When the (100) face of tetragonal YRh<sub>2</sub>Ga<sub>2</sub> [P4/nmm] (thickness t = 6.3 Å) is calculated with BEEF-vdW, the D(E) averaged from about 0.2 eV below to about 0.2 eV above E<sub>F</sub> is 0.491 states/eV per atom.
When the (100) face of orthorhombic SrZn<sub>2</sub>Al<sub>5</sub> [Immm] (thickness t = 10.4 Å) is calculated with r²SCAN+D4, the D(E) averaged from about 0.2 eV below to about 0.2 eV above E<sub>F</sub> is 0.330 states/eV per atom.
When tetragonal gadolinium ditelluride [P4/nmm] is calculated with PBEsol (remark: doubtful), the D(E) averaged from about 0.2 eV below to about 0.2 eV above E<sub>F</sub> is 0.704 states/eV per atom.
When the (111) face of bcc strontium (thickness t = 10.8 Å) is calculated with r2SCAN, the D(E) averaged from about 0.2 eV below to about 0.2 eV above E<sub>F</sub> is 1.425 states/eV per atom.
When tetragonal La<sub>5</sub>RuSe<sub>4</sub> [I4/m] is calculated with vdW-DF-cx, the D(E) averaged from about 0.2 eV below to about 0.2 eV above E<sub>F</sub> is 0.882 states/eV per atom.
When an isolated sheet of orthorhombic CoTeI [Pmmn] (3-layer stack) is calculated with r²SCAN+rVV10, the D(E) averaged from about 0.2 eV below to about 0.2 eV above E<sub>F</sub> is 0.331 states/eV per atom.
We ran PBEsol on the (101) face of tetragonal Ag<sub>3</sub>Cu<sub>7</sub> [P4/mmm] (thickness t = 8.4 Å) and found that its D(E) averaged from about 0.2 eV below to about 0.2 eV above E<sub>F</sub> is 0.328 states/eV per atom.
When a (10-10) film of Hf2Co3Ge (about 9 Å thick (on the ordered crystal's own axes), with Ni for the outermost Co) is calculated with r2SCAN, the D(E) averaged from about 0.2 eV below to about 0.2 eV above E<sub>F</sub> is 0.849 states/eV per atom.